{"compound": "MnSnSe4", "space_group": "P2/m", "system": "sheet, 3 layers", "method": "r2SCAN+rVV10", "cleavage energy [J/m2]": 0.32}